Computed values

Calculations on an O vacancy with added F near the interface of amorphous HfO2 on amorphous In3GaZn2O8 (0.8 Å into the amorphous HfO2 from interface 1) with HSE (remark: one site in one model; the defect moves or rebonds away from this site; a lower structure may be missing; not checked against measurements) yield an E_b (positive if bound) vs. interstitial F 5.7 Å into amorphous HfO2, E_F at the valence band maximum of amorphous In3GaZn2O8 of 0.30 eV.